DFT results

| formula | space group | case | method | remark | isotropic hf interaction constant a of ⁶⁹Ga [MHz] | anisotropic part (A∥ − a_iso)/2 of the ⁶⁹Ga hyperfine interaction [MHz] |
|---|---|---|---|---|---|---|
| wurtzite GaN | P63mc | Ca on Ga's site next to Sc on Ga's site, charge 0, spin 1/2, about C1 symmetry, nucleus: Ga with 4 N at 1.92 to 1.96 Å, 1.96 Å from the atom with the most spin, the lower in isotropic coupling's size of 2 such | r2SCAN on HSE06 geometries | the isotropic part lacks core polarization; in a test radical the isotropic part was over 25% off the all-electron value | -88.7 | 2.09 |